Computed values

- cubic BaSrTi2O6 (BST50) (space group Fm-3m), +1% equibiaxial strain in (001): rigid-ion Morse (force field) elastic strain energy 1.731 meV atom⁻¹, mean in-plane stress σ∥ (positive = tensile) 2.193 GPa
- 19H-silicon carbide, +4.5% uniaxial deformation along [0001], cell otherwise fixed: Tersoff (force field) elastic strain energy 33.57 meV atom⁻¹, longitudinal stress in uniaxial tension (+) or compression (−) 22.80 GPa